Task: estimate the TM result for IrSb (F-43m).
Answer: volume 25 Å^3/atom

Task: estimate the TM result for Ga2CrTeO8 (Cmmm) (-1.2% biaxial strain in the (001) plane).
Answer: maximum atom-resolved spin moment 1.964 μ_B, energy difference ΔE with respect to the unstrained lattice 3.774 meV atom⁻¹ and average of the two in-plane principal stresses (tension taken as positive) -4.631 GPa

Q: What does r²SCAN+rVV10 give for In2AlP3 (C2/m) (+2.25% biaxial strain in the (001) plane)?
A: The volume is 20 Å^3/atom.

Q: What does PET-OMat-S (machine-learned potential) give for NiPtCu12 (P-1)?
A: The ΔEf is 0.0 eV/atom.

Task: estimate the PBEsol result for Ta2SnSe4 (Imm2) (+3.6% biaxial strain in the (100) plane).
Answer: DOS within ~0.2 eV of EF 0.392 states/eV per atom, energy difference ΔE with respect to the unstrained lattice 19.12 meV atom⁻¹ and average of the two in-plane principal stresses (tension taken as positive) 3.520 GPa

Task: estimate the mBJ result for LaBiO3 (C2/m).
Answer: theoretical bandgap 3.4 eV

Q: What does r²SCAN+rVV10 give for Zr4S6SeTe (P3m1)?
A: The unit-cell parameter a is 3.723 Å, the lattice constant c is 24.15 Å, the calculated density is 4.375 g/cm3 and the mean nearest-neighbour distance is 2.604 Å.

Q: What does PBEsol give for L12-ordered Fe3Pt (+4.5% uniaxial strain along [110])?
A: The magnetic moment is 2.1 μB per atom.
In experiments on unstrained Fe3Pt (Cu3Au type, Pm-3m), the saturation moment per atom is 2.24 μB (0 K, ordered state).

Q: What does PBEsol give for VFeIrNi (Pmmm) (+0.5% biaxial strain in the (001) plane) (remark: doubtful)?
A: The magnetic moment is 0.4 μB per atom.

Q: What does SevenNet-0 (machine-learned potential) give for Sr5Bi2OSe (P4/mmm)?
A: The ΔEf is -1.6 eV/atom.

Q: What does PBEsol give for VCuCd2 (P4/mmm) (remark: not the ground state)?
A: The DOS within ~0.2 eV of EF is 0.818 states/eV per atom, the average band velocity magnitude at EF is 2.876 10⁵ m/s, the electron spin polarization in an energy window around EF is -11.65 %, the GH is 40.58 GPa, the modulus of elasticity (Hill average) is 106.7 GPa and the stiffness matrix element C11 is 127.6 GPa.

Task: estimate the PET-OMAD-S (machine-learned potential) result for Lu3CP (Cmcm).
Answer: GH 56.07 GPa, modulus of elasticity (Hill average) 139.7 GPa, polycrystalline Poisson's ratio ν (Hill average) 0.245, polycrystalline longitudinal sound velocity 4.031 km/s, speed of sound (shear waves, polycrystal) 2.342 km/s and Debye temperature ΘD from the average sound velocity 292.8 K